## clean Ru(0001) surface, MoO2Cl2 adsorbed on a full inhibitor layer of bis(dimethylamino)dimethylsilane (bound by SiMe2(NMe2)2 → SiC6H17N2* + ½ H2; 1.9 per nm²), lateral cell area: 1.57 nm²
transition-state theory on rev-vdW-DF2//r2SCAN+rVV10 results
remark: not checked against measurements; it binds more strongly between the inhibitors; the adsorbed precursor is ionized, so this holds only at about one per cell; with estimated vibrations
Arrhenius activation energy Ea,des for desorption of the intact molecule, T = 400 °C: 0.69 eV
log10[k_des,mol (s⁻¹)] at 250 °C: 9.8
log10[k_des,mol (s⁻¹)] at 400 °C: 11.3
log10[k_des,mol (s⁻¹)] at 550 °C: 12.2

## sapphire (Al₂O₃), native oxygen interstitial, q = +2, S = 1, approximate C1 symmetry
HSE06 results
remark: a lower, rearranged state exists; the ground state is unsure
total aluminum spin population: -0.01 electrons
total oxygen spin population: 2.01 electrons